Computed values

Q: What does r²SCAN give for Pt<sub>7</sub>HfCa<sub>2</sub>P<sub>3</sub> (I-4m2)?
A: The bulk modulus K is 164 GPa.

Task: estimate the r²SCAN result for BeLa<sub>2</sub>BaO<sub>5</sub> (P2<sub>1</sub>/c).
Answer: bulk modulus K 121 GPa

Task: estimate the r²SCAN result for Hf<sub>5</sub>ScN<sub>5</sub> (C2/m).
Answer: bulk modulus K 240 GPa

Q: What does r²SCAN give for Ga<sub>3</sub>Rh<sub>2</sub>Sc<sub>2</sub>Ge (Cm)?
A: The bulk modulus K is 130 GPa.